compound & space group & functional & real part ε$_{1}$ of the complex permittivity for 633 nm light & imaginary part of the dielectric function at 633 nm \\
\hline
AlPdLi$_{2}$ & F$\bar{4}$3m & r2SCAN & -15 & 4.4 \\
Ti4Ni2As3 & Amm2 & r2SCAN & 2.4 & 19 \\
Ba2PdCuAl6 & R-3m & r2SCAN & 4.0 & 23 \\
Pd$_{2}$TaTe$_{3}$ & P2$_{1}$/m & r2SCAN+rVV10 & 9.6 & 12 \\
Pd$_{3}$Sc$_{2}$Sr & P4/mmm & r2SCAN & -6.0 & 9.1 \\
Co$_{5}$TiMg$_{2}$B$_{2}$ & P4/mbm & r2SCAN & 6.3 & 22 \\
V5Cr & Cmmm & r2SCAN & 3.9 & 22 \\
MgHfNiPt & F-43m & r2SCAN & -1.9 & 8.7 \\
AlAgCu & P2$_{1}$/m & r2SCAN & -6.3 & 11 \\
Pd3Bi2Sb & Cmcm & r2SCAN & -17 & 14 \\
Hf$_{6}$N & P$\bar{3}$1m & r2SCAN & 6.6 & 20 \\
FeYGe & I4/mmm & r2SCAN & 2.3 & 13 \\
AlPd$_{4}$Ca$_{2}$Ge$_{3}$ & P$\bar{4}$m2 & r2SCAN & -10 & 13 \\
AuVZr$_{2}$ & P4/mmm & r2SCAN & 2.2 & 23 \\
Rh$_{3}$SrSi$_{2}$ & Imma & r2SCAN & -0.38 & 16 \\
Sr2Ag4Sn3Bi & P-4m2 & r2SCAN & -3.9 & 7.1 \\